- TaW2CoB3 (Cmcm), (130) surface: r2SCAN meta-GGA specific surface energy 3.29 J/m^2
- Na5WSbSe8 (I-4m2), (001) surface: r2SCAN+rVV10 (remark: may be polar) specific surface energy 0.36 J/m^2
- B3S3Cl3 (P63/m), (10-12) surface: r2SCAN+rVV10 specific surface energy 0.09 J/m^2
- Ho3Er3Ta4B20 (Cmmm), (512) surface: r2SCAN+rVV10 specific surface energy 2.74 J/m^2
- GeIr4Ta (Cmmm), (0 1 0) surface plane: r2SCAN meta-GGA specific surface energy 0.58 J/m^2
- AcRu2Ge2 (Fddd), (111) surface: r2SCAN meta-GGA specific surface energy 1.23 J/m^2
- double perovskite La2LiNbO6, (1 0 -1) surface plane: r2SCAN meta-GGA specific surface energy 0.94 J/m^2
- CdF11Mg4Na3O (Pm), (1 0 1) surface plane: r2SCAN+rVV10 specific surface energy 0.86 J/m^2